{"compound": "tetragonal Ca₂Ge₃Pd₄Sc", "space_group": "P-4m2, #115", "method": "AM05", "remark": "doubtful: it includes the strain energy of another functional's geometry", "ΔE_f [eV atom⁻¹]": -0.76}